Ca4CdO5 (space group Immm) was studied in PBEsol, where its E_f equals -2.68 eV atom⁻¹.
SrCdSnH2 (space group P3m1, no. 156) was studied in PBEsol (remark: without LO-TO splitting), where its highest optical phonon frequency at Γ equals 1301 cm⁻¹.